Simulation summary

Within optB88-vdW//rev-vdW-DF2, the reaction Ir(C2H4)2(Cp)* + O* → Ir(C2H4)2* + cyclo[CH(O)CHCHCHCH]* on Ir(111) precovered with 5.0 O per nm² (1.61 nm² cell) (remark: the same calculation in rev-vdW-DF2 missed its lab check on clean surfaces' barriers; the path may rise further; only an estimate, as no saddle converged) is found to have an activation energy relative to the separately adsorbed reactants of 1.39 eV.